According to hybrid DFT (HSE06), palladium(II) selenate in C2/c has a calculated band gap of 3.1 eV.
According to hybrid DFT (HSE06), ZnInAsTe in R3m has a calculated smallest valence-to-conduction band separation at the same k-point of 1.01 eV and a calculated SOC-corrected band gap of 0.80 eV.
At the DD-RSH-CAM with spin-orbit coupling level, Cd₂MgSe₃ in Imm2 shows a calculated band gap of 2.7 eV.
According to r²SCAN+U+rVV10, the MnO₄Rh₂(1 1 1) surface in Fd3̄m has a surface energy per unit area of 1.9 J/m^2.